Computed values

diphosphorus trisulfide (P2S3) (R-3m, no. 166); vdW-DF-cx; theoretical E_gap 0.3 eV
NaYRuH6 (F-43m), -1.6% biaxial strain in the (111) plane; r2SCAN; energy difference ΔE with respect to the unstrained lattice 2.367 meV per atom; average of the two in-plane principal stresses (tension taken as positive) -2.579 GPa
S4VZr (Cm, no. 8); r2SCAN+D3(BJ)+SOC; magnetic moment 0.2 μB per atom
CuPd2Sn (P4/mmm, no. 123); PBEsol; formation energy per atom -0.4 eV/atom
BrCs5F4 (C2/m, no. 12); HSE06; V/N 33 A^3/atom
Hf3MoSe5Te3 (P3m1, no. 156); rVV10; density of electronic states g(E) within roughly 0.4 eV on either side of the Fermi level 0.431 states/eV per atom; arithmetic mean of the Voigt and Reuss shear moduli 22.16 GPa; VRH Young's modulus 54.76 GPa; elastic stiffness c11 92.54 GPa; elastic stiffness c12 20.50 GPa; elastic stiffness c13 14.25 GPa
AlGaN3Sc (Imm2, no. 44); LDA; vt (polycrystal) 5.184 km s⁻¹; Debye temperature from elastic constants 809.2 K
cadmium indium sulfide (CdIn2S4) (P-42m, no. 111); LDA; formation energy per atom -0.7 eV/atom
wurtzite Si0.5Ge0.5 (P6_3mc, no. 186), pressure: 1 GPa; r2SCANh; V/N 21 A^3/atom
alpha-aluminium fluoride (R-3c, no. 167); r2SCAN; arithmetic mean of the Voigt and Reuss shear moduli 70.53 GPa; VRH Young's modulus 141.3 GPa; elastic stiffness c11 122.5 GPa; elastic stiffness c12 -43.93 GPa; elastic stiffness c13 36.64 GPa; elastic stiffness c33 193.6 GPa
GeSi5 (I-4m2, no. 119), pressure: 3 GPa; r2SCAN (remark: without LO-TO splitting); highest Γ-point phonon frequency 521 cm⁻¹
CuSe2Zr (P-3m1, no. 164), keeping the LiZrSe2 lattice; HSE06; theoretical E_gap 0.0 eV